Computed values

1. Pt1 S2 Se2 Sn1 (No. 156): LDA (remark: doubtful: the gap is so narrow that the bands may be crossed or inverted) calculated min. direct gap 1.002 eV